First-principles data

When ordered MgS0.5Te0.5 in I-42d (at 2 gigapascals) is calculated with r2SCAN0, the mean atomic volume is 26.3 Å^3/atom.